DFT results

Pb2TiSnO6 (R3m, rhombohedral), with the lattice vectors of Pb2ZrSnO6
functional: DFT (PBE)
remark: doubtful
electron effective mass: 0.59 m_e

MoS2, nanosheet, strained -1.2% along both in-plane axes
functional: DFT-LDA
electron effective mass: 0.68 m_e

SnZnO2 (P4mm, tetragonal)
functional: PBE+D3(BJ)
remark: doubtful
electron effective mass: 0.32 m_e

rock-salt LiCl (Fm-3m), +1% biaxial strain in the (001) plane
functional: DFT (PBEsol)
electron effective mass: 0.46 m_e

Sr2AlVO6 (Fm-3m)
functional: DFT (PBEsol)
electron effective mass: 1.18 m_e

pyrite-type ZnSe2, under uniaxial strain of -3% in the [110] direction
functional: DFT (PBEsol)
remark: doubtful: the k-points may have missed a band edge, or a crossing of bands
electron effective mass: 0.41 m_e

Cd7S5Se2 (I-4m2, tetragonal), sheared by +1.12% between the [001] and [110] axes
functional: DFT (PBEsol)
electron effective mass: 0.09 m_e

diopside (CaMgSi2O6) (C2/c, monoclinic), ε_biax = -2% in the (001) plane
functional: DFT-LDA
electron effective mass: 0.45 m_e

ThCdSe3 (Cmcm, orthorhombic)
functional: DFT (r2SCAN)
electron effective mass: 0.30 m_e

TiGeN2O (Cc, monoclinic), sheared by +1.5% between the [001] and [100] axes
functional: GLLB-SC
electron effective mass: 2.29 m_e

Sr2TiSnO6 (I4/m, tetragonal), with the lattice vectors of Sr2HfSnO6
functional: DFT (PBEsol)
electron effective mass: 0.54 m_e

ZrPtS2Se2 (P2/m, monoclinic)
functional: PBE+D3(BJ)
remark: doubtful
electron effective mass: 0.43 m_e

RbKAu6S4 (Cm, monoclinic)
functional: DFT (PBE)
electron effective mass: 0.37 m_e

PbTi2SnO6 (Fm-3m, cubic)
functional: DFT-LDA
remark: doubtful
electron effective mass: 0.64 m_e

HfTiO4 (R-3m), at 20 GPa
functional: rVV10
electron effective mass: 0.92 m_e

ScGaAl2N4 (P3m1, trigonal)
functional: DFT (PBE)
electron effective mass: 0.26 m_e